Within transition-state theory on rev-vdW-DF2//r2SCAN+rVV10, the reaction [C4H10O3Si]H* + RuO4 → [C4H10O3Si]ORuO2(OH)* at a full inhibitor layer of butyltrihydroxysilane (bound by Si(nBu)(OH)3 → SiC4H11O3* + H*; 2.8 per nm²) on methylated amorphous SiO2 (a model of SiOCH), with 2.8 Si-CH3 and 1.4 OH per nm² (1.45 nm² cell, gas at 10 Pa) (remark: not checked against measurements; an unconfirmed saddle; one patch of a glass that a learned potential made; the product can fall back, so it assumes a further step that takes 1 s; the slab may have a lower form; with estimated vibrations) is found to have a log10(net TOF / s⁻¹) at 150 °C, without competing reactions of -5.3, a log10(net TOF / s⁻¹) at 250 °C, without competing reactions of -6.4 and a log10(net TOF / s⁻¹) at 350 °C, without competing reactions of -7.5.